Computed values

Q: What does r2SCAN+rVV10 shifted to the HSE06 gap give for C16H6F4N4 (P21/c)?
A: The Abbe value is 11.

Q: What does r2SCAN+rVV10 shifted to the HSE06 gap give for C16H18N4O4 (P-1)?
A: The Abbe value is 15.

Q: What does r2SCAN shifted to the HSE06 gap give for BaSrCu2O4 (Amm2)?
A: The Abbe value is 9.0.

Q: What does r2SCAN+rVV10 shifted to the HSE06 gap give for C12H11N3O2 (P-1)?
A: The Abbe value is 13.

Q: What does r2SCAN+rVV10 shifted to the HSE06 gap give for C12H11BrN2O2S (P-1)?
A: The Abbe value is 4.7.

Q: What does r2SCAN+rVV10 shifted to the HSE06 gap give for C11H9ClO4 (P21)?
A: The Abbe value is 5.5.

Q: What does r2SCAN+rVV10 shifted to the HSE06 gap give for C16H16Cl2N2O3 (P-1)?
A: The Abbe value is 11.

Task: estimate the r2SCAN+rVV10 shifted to the HSE06 gap result for FrBrCl (I4/mmm).
Answer: Abbe value 7.0

Task: estimate the r2SCAN+rVV10 shifted to the HSE06 gap result for RbBrCl2 (R-3m).
Answer: Abbe value 18

Task: estimate the r2SCAN+rVV10 shifted to the HSE06 gap result for C9H10N4O2 (P-1).
Answer: Abbe value 7.9

Task: estimate the r2SCAN+rVV10 shifted to the HSE06 gap result for C12H11N3OS (P-1).
Answer: Abbe value 6.9

Q: What does r2SCAN shifted to the HSE06 gap give for SrCu2O3 (Cmmm)?
A: The Abbe value is 9.2.

Task: estimate the r2SCAN+rVV10 shifted to the HSE06 gap result for C8H18N10S2 (P-1).
Answer: Abbe value 15

Task: estimate the r2SCAN+rVV10 shifted to the HSE06 gap result for C12H13BF2O4 (P-1).
Answer: Abbe value 9.8

Task: estimate the r2SCAN+rVV10 shifted to the HSE06 gap result for C10H10N4O2 (P-1).
Answer: Abbe value 8.2

Q: What does r2SCAN+rVV10 shifted to the HSE06 gap give for CsSBr2 (C2)?
A: The Abbe value is 5.4.

Q: What does r2SCAN+rVV10 shifted to the HSE06 gap give for C26H18Cl6N2O2 (P-1)?
A: The Abbe value is 3.6.

Q: What does r2SCAN+rVV10 shifted to the HSE06 gap give for C19H16FN3O (P-1)?
A: The Abbe value is 9.9.

Task: estimate the r2SCAN shifted to the HSE06 gap result for beta-RbCuC2.
Answer: Abbe value 8.5

Task: estimate the r2SCAN shifted to the HSE06 gap result for K(F2)2(HF2) (C2/m).
Answer: Abbe value 25

Q: What does r2SCAN+rVV10 shifted to the HSE06 gap give for C15H9N (Fdd2)?
A: The Abbe value is 7.7.

Q: What does r2SCAN+rVV10 shifted to the HSE06 gap give for C14H14O3 (P-1)?
A: The Abbe value is 6.8.

Task: estimate the r2SCAN+rVV10 shifted to the HSE06 gap result for C14H10Br2N2 (P21/c).
Answer: Abbe value 8.4

Task: estimate the r2SCAN+rVV10 shifted to the HSE06 gap result for AlNS2Cl4 (Pnma).
Answer: Abbe value 6.0

Task: estimate the r2SCAN+rVV10 shifted to the HSE06 gap result for C24H24N6O8S2Zn (P-1).
Answer: Abbe value 6.2

Task: estimate the r2SCAN+rVV10 shifted to the HSE06 gap result for C18H20N4O4 (P1).
Answer: Abbe value 6.8

Q: What does r2SCAN+rVV10 shifted to the HSE06 gap give for C2H18N18 (P-1)?
A: The Abbe value is 14.

Q: What does r2SCAN shifted to the HSE06 gap give for SrCa2F7 (Cm)?
A: The Abbe value is 6.6.

Q: What does r2SCAN+rVV10 shifted to the HSE06 gap give for C22H20Br2N4O6S2 (P-1)?
A: The Abbe value is 9.4.

Task: estimate the r2SCAN+rVV10 shifted to the HSE06 gap result for C20H16N2O2 (P-1).
Answer: Abbe value 7.2

Task: estimate the r2SCAN+rVV10 shifted to the HSE06 gap result for C22H13ClN2 (P-1).
Answer: Abbe value 6.0

Task: estimate the r2SCAN+rVV10 shifted to the HSE06 gap result for C10H7N3O (P-1).
Answer: Abbe value 9.7